Calculated properties

With r2SCAN, we obtain for Cs4GaP4V [I222, orthorhombic] a calculated Eg of 0.4 eV.

Calculations on VTaO4 [I41md] (+2% biaxial strain in the (001) plane) with LDA yield a calculated Eg of 0.0 eV.

With HSE06@PBE, we obtain for Br6GeK2 [P4/mnc, tetragonal] a calculated Eg of 1.9 eV.

Calculations on BGaSbTi6 [P-6, hexagonal] ([0001] axis strained by +1%, remaining dimensions unchanged) with LDA yield a calculated Eg of 0.0 eV.

Calculations on ordered Sc0.5In0.5N [P-3m1, trigonal] with HSE06 yield a calculated Eg of 1.8 eV.

With AM05, we obtain for Co2Cu3Ir2Ni [P1, triclinic] a calculated Eg of 0.0 eV.

Calculations on AgSn [Pm-3m, cubic] with r2SCAN yield a calculated Eg of 0.0 eV.

With TPSS, we obtain for GaTi2 [P63/mmc, hexagonal] (+1% uniaxial strain parallel to [11-20]) a calculated Eg of 0.0 eV.

With HSE06, we obtain for alpha-lead orthovanadate [C2, monoclinic] a calculated Eg of 4.0 eV.

With PBE, we obtain for As2Mg4S [P3m1, trigonal] (P3m1 atomic arrangement with 25% mixed pairs) a calculated Eg of 0.0 eV.

With PBE0@PBE, we obtain for a nanosheet of tungsten disulphide a calculated Eg of 3.0 eV.

Calculations on ordered Mg0.5Hg0.5I2 [P-4m2, tetragonal] (ε_biax = +1.5% in the (001) plane, all other strains zero) with PBE+D3(BJ) yield a calculated Eg of 1.7 eV.

Calculations on ordered Zr0.25Ti0.75O2 [P-4m2, tetragonal] (-2.4% (110) biaxial strain) with r2SCAN yield a calculated Eg of 2.4 eV.

With HSE06, we obtain for In4NP3 [R3m, rhombohedral] (-1% uniaxial strain parallel to [1-100]) (remark: doubtful: the step to a band edge, which was taken from another method's bands, may not hold here) a calculated Eg of 0.0 eV.

Calculations on a sheet of CdZnCl4 with r2SCAN+D3(BJ) yield a calculated Eg of 5.0 eV.

With PBE, we obtain for ScN [Fm-3m] (on the lattice of InN) (remark: doubtful: the gap is so narrow that the bands may be crossed or inverted) a calculated Eg of 0.1 eV. Measurements on unstrained ScN (Fm-3m) find a band gap of 0.9 eV.

Calculations on Ga2Al2GeO8 [C2/m] (-0.5% uniaxial strain along [010]) with HSE06@PBE yield a calculated Eg of 4.9 eV.

With HSE06, we obtain for ordered GaTe0.25Se0.5S0.25 [P3m1, trigonal] (-4.5% (0001) biaxial strain) a calculated Eg of 0.7 eV.

With PBEsol, we obtain for spinel cadmium aluminate [Fd-3m, cubic] (+0.8% uniaxial strain parallel to [001]) a calculated Eg of 2.7 eV.

With GW (G₀W₀@PBE), we obtain for tetragonal BaTiO3 [P4mm] (+3% biaxial strain in the (110) plane, other dimensions held) a calculated Eg of 3.3 eV. As measured, unstrained BaTiO3 (tetragonal, P4mm) has a band gap of 3.3 eV.

Calculations on lithium hydride [Fm-3m, cubic] with GW (G₀W₀@PBE) yield a calculated Eg of 4.8 eV.

Calculations on ordered Sc0.5Al0.5N [P4/mmm, tetragonal] with PBE yield a calculated Eg of 0.8 eV.

With PBE0@PBE, we obtain for K2SeO [P63mc] (-0.8% uniaxial strain along [0001]) a calculated Eg of 3.0 eV.

Calculations on GeMgO2 [P4mm, tetragonal] with rev-vdW-DF2 yield a calculated Eg of 1.5 eV.